ordered NiGe0.125Si0.875 in No. 6, (100)-plane biaxial strain: +2%; DFT-PBEsol; lattice parameter a: 5.452 Å; lattice constant b: 3.396 Å; unit-cell edge length c: 10.55 Å; crystal density: 6.280 g cm⁻³; mean nearest-neighbour distance: 2.288 Å; shortest Ge nearest-neighbour distance: 2.340 Å
AgBeP in P4/nmm; DFT-PBE; formation energy from the elements: 0.0 eV atom⁻¹
Co6FeMn in No. 123, (100)-plane biaxial strain: +2.4%; PET-OMat-S (machine-learned potential) (remark: doubtful); energy relative to the unstrained structure: -0.977 meV per atom; average in-plane stress (σxx + σyy)/2 (tensile > 0): -0.253 GPa
ordered PbTe0.5S0.5 in No. 166, (0001)-plane biaxial strain: -1.5%; DFT-PBE; lattice parameter a: 4.371 Å; unit-cell edge length c: 22.09 Å; crystal density: 7.822 g cm⁻³; mean nearest-neighbour distance: 3.073 Å; shortest S nearest-neighbour distance: 3.019 Å; maximum first-shell bond length around sulfur: 3.019 Å